| Compound | Symmetry | System | Method | Calculated lowest direct band-gap energy E_dir [eV] |
|---|---|---|---|---|
| cubic TaYMgSrO₆ | #216 | - | B3LYP | 4.959 |
| tetragonal GaCd₂CuS₄ | #121 | -1.5% uniaxial strain along [001], other dimensions held | PBEsol0 | 2.532 |